ZnIn2SnF6 in R-3; r2SCAN; mean Bader charge (Zn) 1.50 e; mean Bader charge (In) 0.99 e; mean Bader charge (Sn) 1.40 e; mean Bader charge (F) -0.81 e
Na3CrTi2S6 in C2/m; r2SCAN; mean Bader charge (Na) 0.86 e; mean Bader charge (Cr) 1.42 e; mean Bader charge (Ti) 1.75 e; mean Bader charge (S) -1.25 e
Pr3CBr5 in P-1; r2SCAN+rVV10; mean Bader charge (Pr) 1.72 e; mean Bader charge (C) -1.45 e; mean Bader charge (Br) -0.74 e
Ba2CaO2F2 in I4/mmm; r2SCAN; mean Bader charge (Ba) 1.57 e; mean Bader charge (Ca) 1.53 e; mean Bader charge (O) -1.47 e; mean Bader charge (F) -0.88 e
Li3TbHo2Se6 in C2/m; r2SCAN; mean Bader charge (Li) 0.91 e; mean Bader charge (Tb) 1.88 e; mean Bader charge (Ho) 1.89 e; mean Bader charge (Se) -1.40 e
AgCuF3 in P2_1/c; r2SCAN+U; mean Bader charge (Ag) 0.79 e; mean Bader charge (Cu) 1.43 e; mean Bader charge (F) -0.74 e
Ca4NS in P2/m; r2SCAN+rVV10; mean Bader charge (Ca) 1.20 e; mean Bader charge (N) -2.09 e; mean Bader charge (S) -1.62 e
Sr2CaAg6 in P6/mmm; r2SCAN; mean Bader charge (Sr) 1.38 e; mean Bader charge (Ca) 1.43 e; mean Bader charge (Ag) -0.70 e
ZrFeCoGe2 in I-4m2; r2SCAN; mean Bader charge (Zr) 1.57 e; mean Bader charge (Fe) 0.25 e; mean Bader charge (Co) -0.12 e; mean Bader charge (Ge) -0.85 e
CaFePuO6 in P-31c; r2SCAN+U; mean Bader charge (Ca) 1.67 e; mean Bader charge (Fe) 1.92 e; mean Bader charge (Pu) 2.75 e; mean Bader charge (O) -1.06 e
TaRh2 in I4_1/amd; r2SCAN; mean Bader charge (Ta) 1.44 e; mean Bader charge (Rh) -0.72 e
CaB2Se6 in Cmce; r2SCAN+rVV10; mean Bader charge (Ca) 1.55 e; mean Bader charge (B) 0.88 e; mean Bader charge (Se) -0.55 e